MgGaAlSe2S2 [C2] by revM06 -> atomic volume 23.5 Å³/atom